First-principles data

r²SCAN molecular dynamics predicts that the recoil ejection of Hf from the surface of fluorinated monoclinic HfO2(001), with 7.6 bridging F per nm² (kick along the outward normal to the Hf atom, which has 4 Hf-O and 2 Hf-F bonds to the surface and lies 1.13 Å below the highest atom, 1.06 nm² cell at 0 K, one trajectory after a recoil of 17.35 eV) (remark: may be off, as the trajectory didn't conserve energy well) has an E⊥(Hf) at t = 13.72 fs of 14.71 eV, an E⊥(Hf) at t = 25.44 fs of 12.10 eV, an E⊥(Hf) at t = 41.09 fs of 9.49 eV, an E⊥(Hf) at t = 58.63 fs of 7.22 eV, an E⊥(Hf) at t = 76.63 fs of 4.49 eV and an E⊥(Hf) at t = 103.55 fs of 2.30 eV.